First-principles data

With r2SCAN+U, we obtain for NaPb2PuO6 (R3) a net magnetic moment μ of 0.1 μ_B/atom.